single Si_Al defect in the first atomic layer of CoAl(110) (Al/Co termination) | rev-vdW-DF2 | vertical position of Si above the clean surface's outermost atoms -0.14 angstrom | distance of Si from the ideal lattice position 0.14 angstrom | Si–Co nearest-neighbour distance 2.37 angstrom | Si–Al nearest-neighbour distance 2.84 angstrom | Bader charge of the silicon atom 0.07 e | largest host-lattice atomic displacement u_max 0.09 angstrom
Si adsorbed on Rh(100), 1.7 Si atoms/nm², most stable site | rev-vdW-DF2 | vertical position of Si above the clean surface's outermost atoms 1.33 angstrom | Si–Rh nearest-neighbour distance 2.34 angstrom | Bader charge of the silicon atom 0.79 e
Si adsorbed on Al(111), 2.0 Si atoms/nm², most stable site | rev-vdW-DF2 | vertical position of Si above the clean surface's outermost atoms 1.77 angstrom | Si–Al nearest-neighbour distance 2.49 angstrom | Bader charge of the silicon atom -1.24 e
Si in place of one Rh atom 0.5 Å below the Si-terminated MnP-type RhSi(011) surface, axes b < a < c, Si relaxes off the site | rev-vdW-DF2 | vertical position of Si above the clean surface's outermost atoms 0.24 angstrom | distance of Si from the ideal lattice position 0.95 angstrom | Si–Rh nearest-neighbour distance 2.40 angstrom | interatomic distance between Si and the closest other Si 2.45 angstrom | Bader charge of the silicon atom 0.24 e | largest host-lattice atomic displacement u_max 0.34 angstrom
Si in place of one Al atom 1.1 Å below the Al-terminated Al3Ta(110) surface | rev-vdW-DF2 | vertical position of Si above the clean surface's outermost atoms -1.05 angstrom | distance of Si from the ideal lattice position 0.00 angstrom | Si–Ta nearest-neighbour distance 2.66 angstrom | Si–Al nearest-neighbour distance 2.74 angstrom | Bader charge of the silicon atom -1.10 e | largest host-lattice atomic displacement u_max 0.07 angstrom
Si in place of one Mo atom 0.1 Å below the Mo/Si-terminated tetragonal MoSi2(110) surface | rev-vdW-DF2 | vertical position of Si above the clean surface's outermost atoms -0.19 angstrom | distance of Si from the ideal lattice position 0.09 angstrom | interatomic distance between Si and the closest other Si 2.54 angstrom | Si–Mo nearest-neighbour distance 3.05 angstrom | Bader charge of the silicon atom -0.08 e | largest host-lattice atomic displacement u_max 0.13 angstrom
Si in place of one Cu atom 5.4 Å below the Cu(100) surface | rev-vdW-DF2 | vertical position of Si above the clean surface's outermost atoms -5.35 angstrom | distance of Si from the ideal lattice position 0.01 angstrom | Si–Cu nearest-neighbour distance 2.55 angstrom | Bader charge of the silicon atom 0.14 e | largest host-lattice atomic displacement u_max 0.05 angstrom
single Si-for-Cu substitution 3.5 Å under the terminating Al plane of θ-CuAl2(001) | rev-vdW-DF2 (remark: run without spin, though it may be magnetic) | vertical position of Si above the clean surface's outermost atoms -3.46 angstrom | distance of Si from the ideal lattice position 0.01 angstrom | Si–Cu nearest-neighbour distance 2.37 angstrom | Si–Al nearest-neighbour distance 2.66 angstrom | Bader charge of the silicon atom -1.78 e | largest host-lattice atomic displacement u_max 0.11 angstrom